Computed values

r2SCAN predicts that IrRhPt10 (space group I4/mmm, no. 139) (4.5 GPa) has a DOS within ~0.4 eV of EF of 1.398 states/eV per atom. AM05 gives Zr3Al3Si2C4 (space group P-3m1) a DOS within ~0.4 eV of EF of 0.294 states/eV per atom. MS2 gives W4AlC (space group I422, no. 97) a DOS within ~0.4 eV of EF of 0.591 states/eV per atom. AM05 gives Y5N (space group C2/m, no. 12) a DOS within ~0.4 eV of EF of 1.076 states/eV per atom. PBEsol gives AlNi (space group Cmmm, no. 65) a DOS within ~0.4 eV of EF of 0.403 states/eV per atom and a Γ-point frequency of the computational cell's topmost phonon branch of 407.9 1/cm. BEEF-vdW predicts that Cu2Pb3GeAs6 (space group P1, no. 1) has a DOS within ~0.4 eV of EF of 0.243 states/eV per atom. r2SCAN predicts that CoNi3Cu2Sn2 (space group Fmmm) has a DOS within ~0.4 eV of EF of 0.494 states/eV per atom, a Γ-point frequency of the computational cell's topmost phonon branch of 266.9 1/cm and an enthalpy of mixing ΔH_mix from the P4/mmm end members Ni2CuSn and Co2CuSn of 16.50 meV/atom. PBEsol gives K2In2PbSn (space group P4mm, no. 99) (remark: doubtful) a DOS within ~0.4 eV of EF of 0.256 states/eV per atom.